formula; system; theory; remark; result
amorphous InGaZnO4 quenched at 3 K/ps; "O atom (bonded to 1 In, 1 Ga and 2 Zn; 3.83 Å from the defect) at interstitial H (charge -1; as a hydroxyl; nearest metals Ga at 2.4 Å, Ga at 2.4 Å, Zn at 2.6 Å, Ga at 3.2 Å and Ga at 3.3 Å)"; DFT-r2SCAN; "such values missed their lab check; a learned potential made the glass; it may ionize in a larger cell; metals trap two of the electrons, and in HSE06 such forms are almost never as stable as charge +1; the sign means little, as η is near 1"; "quadrupole coupling C_Q of ¹⁷O -1.50 MHz; field-gradient asymmetry η 0.96"
metathesis reaction WO2Cl2 + SiH2Cl2 → WH(O)2Cl + SiHCl3 in the gas phase; -; transition-state theory with Eckart tunneling on ωB97M-V//ωB97X-D3(BJ); not checked against measurements; "log10 of the rate constant in cm³ molecule⁻¹ s⁻¹ (100 °C, high-pressure limit) -30.1; log10 of the rate constant in cm³ molecule⁻¹ s⁻¹ (200 °C, high-pressure limit) -27.0; log10 of the rate constant in cm³ molecule⁻¹ s⁻¹ (300 °C, high-pressure limit) -24.9; log10 of the rate constant in cm³ molecule⁻¹ s⁻¹ (400 °C, high-pressure limit) -23.4"
N on O's site near the interface of amorphous Al2O3 on amorphous InGaZn4O7; 2.2 Å into the amorphous InGaZn4O7 from interface 1, at a site bonded to 4 Zn; DFT-HSE06; one site in one model; "net spin moment (charge state +5) 0.00 μB; length of the N atom's shortest bond, to O (charge state +5) 1.232 Å; intrinsic atomic orbital (IAO) charge of the N atom (charge state +5) 0.25 e"
elementary step Al(CH3CH(CH2)CH3)3(ads) → Al(CH3CH(CH2)CH3)2(ads) + CH3CH(CH2)CH3(ads) on Cl-precovered Al3Sc(111) (mixed Al–Sc termination, 6.9 Cl nm⁻²); A = 2.03 nm²; harmonic transition-state theory on rev-vdW-DF2; "this method missed its lab check on clean surfaces' barriers; the layer rearranges into a higher form than its reference, and a lower one may exist; any barrier to entering the layer is left out; may be too fast, as any rise to the separated fragments isn't counted"; log10 of the reaction probability per collision from the gas (300 °C, if the layer doesn't block it) -6.3